Calculated properties

According to transition-state theory on optB88-vdW//r²SCAN+rVV10, the reaction [C6H6O3P]* + Ru(tmm)(CO)3 → [C6H6O3P]Ru(tmm)(CO)2* + CO (Ru(tmm)(CO)3 = tricarbonyl(trimethylenemethane)ruthenium) at a full inhibitor layer of phenylphosphonic acid (bound by PhPO3H2 + OH* → PC6H6O3* + H2O; 3.4 per nm²), less one molecule per cell, on amorphous SiO2 with 4.1 OH per nm² (1.45 nm² cell, gas at 10 Pa) (remark: not checked against measurements; an unconfirmed saddle; one patch of a glass that a learned potential made; the slab has a lower form; with estimated vibrations) has an activation energy for reaction out of the adsorbed state from the Arrhenius equation at 250 °C of 1.62 eV, a base-10 logarithm of the unimolecular rate constant from the adsorbed state in s⁻¹ at 250 °C of -2.4, a log10 kr (reverse reaction, kr in s⁻¹) at 250 °C of 9.0 and a log10 of the reactive uptake coefficient at 250 °C of -11.0.
At the rev-vdW-DF2//r²SCAN+rVV10 level, the reaction [C4H7O]* + Mo(CO)6 → [C4H7O]Mo(CO)5* + CO at a full inhibitor layer of butanal (bound by butanal → C4H7O* + ½ H2; 5.6 per nm²), less one molecule per cell, on bare TiN(100) (1.78 nm² cell) (remark: not checked against measurements; an unconfirmed saddle) shows an apparent activation energy relative to the separated reactants of 1.87 eV and an activation barrier from the adsorbed state of 2.21 eV.
At the r²SCAN+rVV10 level, the reaction MoO2Cl2 → MoO2Cl* + Cl* (with one of the surface's O pulled off it and onto the Mo in the product's settled form) on amorphous HfO2 bearing 6.7 fluorine atoms per square nanometer (in-plane cell area 1.19 nm²) (remark: this method missed its lab check on barriers; one patch of a glass that a learned potential made; the slab has a lower form) shows an apparent activation energy relative to the separated reactants of -0.94 eV.
At the transition-state theory on r²SCAN+rVV10 level, the reaction MoCl5 → MoCl4* + Cl* at a full inhibitor layer of imidazole (bound by imidazole → C3H3N2* + ½ H2; 6.1 per nm²) on clean W(110) (1.48 nm² supercell, gas pressure 10 Pa) (remark: not checked against measurements; each molecule is taken to wait as the bound ion; the adsorbed precursor is ionized, so this holds only at about one per cell; the inhibitors move aside, over an unknown barrier; with estimated vibrations) shows a log10 of the attempt frequency for reaction from the adsorbed state in s⁻¹ at 400 °C of 11.4 and a base-10 logarithm of the unimolecular rate constant from the adsorbed state in s⁻¹ at 400 °C of 2.7.
At the r²SCAN+rVV10 level, the reaction CCTBA → C12H9Co2O6* + H* (by C-H scission; CCTBA = dicobalt hexacarbonyl tert-butylacetylene) at a full inhibitor layer of aniline (bound by aniline → C6H6N* + ½ H2; 1.9 per nm²) on bare Ru(0001) (1.57 nm² cell) (remark: not checked against measurements; other bonds change too; the inhibitors move aside, over an unknown barrier) shows a ΔE_rxn (separated reactants → adsorbed products) of -4.86 eV.
At the rev-vdW-DF2//r²SCAN+rVV10 level, the reaction Hf(NMe2)4 → Hf(NMe2)3* + NMe2* (Hf(NMe2)4 = tetrakis(dimethylamido)hafnium) at a full inhibitor layer of isopropanol (bound by iPrOH → C3H7O* + ½ H2; 3.4 per nm²), less one molecule per cell, on bare Cu(111) (1.48 nm² cell) (remark: not checked against measurements; an unconfirmed saddle; the inhibitors move aside, over an unknown barrier) shows an apparent activation energy relative to the separated reactants of 0.71 eV and an activation barrier from the adsorbed state of 1.48 eV.
At the optB88-vdW//r²SCAN+rVV10 level, MoF6 adsorbed on a full inhibitor layer of butanethiol (bound by BuSH → C4H9S* + ½ H2; 5.9 per nm²) on bare Mo(110) (1.54 nm² cell) (remark: not checked against measurements; the adsorbed precursor is ionized, so this holds only at about one per cell) shows a molecular E_ads, negative for exothermic adsorption of -1.42 eV.